Computed values

Compound & Case & Method & Remark & Result \\
\hline
Si(111), with one H on each top Si atom & etch step (*Si)3Si• + SF6(g) → (*Si)3SiF + SF5(g) (the dangling bond taking F from SF6), 1.15 nm² cell & HSE06-D3(BJ)//r²SCAN+rVV10 & this method missed its lab check on barriers; semilocal DFT tends to lower or remove radicals' barriers & activation barrier (from the adsorbed state) 0.52 eV; transition-state energy (relative to the separated reactants) 0.33 eV; reverse barrier (from the adsorbed products) 1.93 eV; overall barrier (largest rise from any state to a later one, desorption included) 0.52 eV \\
amorphous MoO3 with 4.1 OH per nm² (a model of molybdenum's native oxide) & reaction Ru(C6H6)(chd) → Ru(C6H6)* + chd (Ru(C6H6)(chd) = (benzene)(1,3-cyclohexadiene)ruthenium), 1.46 nm² cell & HSE06-D3(BJ)//r²SCAN+rVV10 & r2SCAN+rVV10 missed its lab check on barriers; a lower path may exist; from a constrained structure, not a true saddle; one patch of a glass that a learned potential made & activation barrier (from the adsorbed state) 1.93 eV; transition-state energy (relative to the separated reactants) 0.29 eV \\